compound	space group	method	energy of formation [eV/atom]
Ti3S5Se	Cm	r2SCAN+D3(BJ)	-1.54